DFT results

| formula | symmetry | case | functional | remark | result |
|---|---|---|---|---|---|
| orthorhombic Mg4La2PtPd | Amm2, no. 38 | lutetium-on-lanthanum substitution (next to 10 Mg and 3 Pd), 1 out of 6 | r2SCAN | - | N(E) within ~0.4 eV of EF 0.528 states/eV per atom |
| rhombohedral HgPbO3 | R-3, no. 148 | - | r2SCAN+rVV10 | - | calculated E_LUMO − E_HOMO 0.000 eV |
| hexagonal BaAg2(11-20) surface | P6/mmm, no. 191 | 7.2 Å thick film | r2SCAN+SOC | - | N(E) within ~0.2 eV of EF 0.376 states/eV per atom |
| tetragonal Fe2CoPt(100) surface | I-4m2, no. 119 | 3.6 Å thick film | SevenNet-l3i5 (machine-learned potential) | - | specific surface energy 1.36 J/m² |
| monoclinic Hg3Zn2Te5 | C2, no. 5 | - | SevenNet-l3i5 (machine-learned potential) | without LO-TO splitting | maximum zone-center phonon frequency (no LO-TO splitting) 164 1/cm |
| orthorhombic Mo2VSnS8 | Imm2, no. 44 | - | r2SCAN+D3(BJ) | - | formation enthalpy -0.78 eV atom⁻¹ |
| tetragonal Cu2CdSiSe4 | I-42m, no. 121 | nitrogen-on-selenium substitution, 1 out of 16 | PBEsol | - | energy of substitution 1.24 eV |
| hexagonal WAl5 | P6_322, no. 182 | hafnium-on-tungsten substitution, 1 out of 6 | MS0 | - | N(E) within ~0.4 eV of EF 0.230 states/eV per atom |
| monoclinic Zr4I8Br3Cl | Cm, no. 8 | - | HSE06+D3 | - | ΔE_mix vs. Amm2 ZrI2Cl and Amm2 ZrI2Br 0.110 meV/atom |
| monoclinic GaAl5N5As | Cm, no. 8 | - | PBEsol | - | N(E) within ~0.4 eV of EF 0.050 states/eV per atom |
| chalcopyrite cadmium tin arsenide | I-42d, no. 122 | gallium-on-tin substitution, 1 out of 8 | LDA | doubtful: it includes the strain energy of another functional's geometry | energy of substitution 0.03 eV |
| monoclinic Ga5AlAsSb5 | Pm, no. 6 | boron-on-gallium substitution (site 5 of 5), 1 out of 20 | SCAN+rVV10 | doubtful: it includes the strain energy of another functional's geometry | energy of substitution 2.06 eV |
| tetragonal MgSc4Ag5 | P4/mmm, no. 123 | - | r2SCAN+D3(BJ)-ATM | - | formation enthalpy -0.26 eV atom⁻¹ |
| monoclinic Cs2TeO2F4 | C2/m, no. 12 | neutral fluorine vacancy, 36-site supercell | r2SCAN+rVV10 | - | total magnetic moment per cell 1 μB; maximum site-projected spin moment 0.306 μB |
| rhombohedral Sn3P4(11-20) surface | R-3m, no. 166 | 8.2 Å thick film | HISS | - | calculated energy gap 0.41 eV |
| monoclinic Cu2In2Sb | C2/m, no. 12 | - | PBEsol | - | N(E) within ~0.2 eV of EF 0.354 states/eV per atom; Voigt–Reuss–Hill shear modulus 14.65 GPa; E_VRH 41.01 GPa; polycrystalline Poisson's ratio ν (Hill average) 0.400; isotropic aggregate VP 3.342 km s⁻¹; polycrystalline transverse sound velocity 1.363 km s⁻¹ |
| defect chalcopyrite mercury thiogallate | - | neutral hydrogen in an interstitial position, supercell size: 35 atoms, reference: pure elements | r2SCAN | - | ΔEf 1.58 eV |
| monoclinic Hf2Nb4C3 | C2/m, no. 12 | - | PET-OMat-S (machine-learned potential) | - | Voigt–Reuss–Hill shear modulus 65.39 GPa; E_VRH 174.3 GPa; ω_max(Γ) of the simulation cell 635.5 1/cm; ΔE_mix vs. P-3m1 Nb2C and P-3m1 Hf2C 15.5 meV/atom; polycrystalline Poisson's ratio ν (Hill average) 0.333; isotropic aggregate VP 5.257 km s⁻¹ |
| Ca2RuGa3 | P63/mmc | (10-10) surface, 9.5 Å film | r2SCAN | - | specific surface energy 0.88 J/m² |
| YSi3 | I4/mmm | - | optB86b-vdW | - | N(E) within ~0.4 eV of EF 0.366 states/eV per atom |
| tetragonal Y2IrRh | P4/mmm, no. 123 | - | r2SCAN | - | N(E) within ~0.4 eV of EF 0.406 states/eV per atom |
| Ti2NiZn5 | I4/mmm | (100) surface, 7.7 Å film | PBEsol | - | mean nearest-neighbour distance 2.553 angstrom; z_max − z_min of the slab's atomic positions 5.832 angstrom; minimum atomic pair distance r_min 2.415 angstrom |
| Ba2Cu2HfS5 | C2/m | - | r2SCAN | - | average electron effective mass 0.48 mₑ |
| InSiS3 | P-31m | sheet, 3 layers | rev-vdW-DF2 | - | VBM depth below vacuum 6.40 eV |
| MgAu4Zn2Al | R-3m | Si substituting for Al, 1 in 4 | r2SCAN+rVV10 | - | N(E) within ~0.4 eV of EF 0.247 states/eV per atom |
| tetragonal Sc3Ru2Al(101) surface | P4/mmm, no. 123 | 6.1 Å thick film | PBEsol | - | specific surface energy 2.05 J/m² |
| hexagonal Ti3Ni3Ge2Si(10-10) surface | P-62m, no. 189 | 5.3 Å thick film | LDA | - | work function Φ 3.74 eV |
| Sc4Zn3Al | R-3m | (11-20) surface, 7.0 Å film | r2SCAN | - | N(E) within ~0.2 eV of EF 0.840 states/eV per atom |
| monoclinic La2CoAg(010) surface | P2_1/m, no. 11 | 11.1 Å thick film | MACE-MPA-0 (machine-learned potential) | - | specific surface energy 0.74 J/m² |
| AlB2-type HfB2 | P6/mmm | Mo substituting for Hf, 1 in 8 | r2SCAN | - | lattice constant a 3.122 angstrom; c 3.455 angstrom; average distance from the dopant site to its 12 nearest neighbors 2.484 angstrom; relative change in mean atomic volume -1.611 % |
| tetragonal HfZrTi2N4(110) surface | P4mm, no. 99 | 4.4 Å thick film | PBEsol | - | N(E) within ~0.2 eV of EF 0.484 states/eV per atom |
| AgCu5 | Cmmm | - | PBEsol | - | formation enthalpy 0.06 eV atom⁻¹ |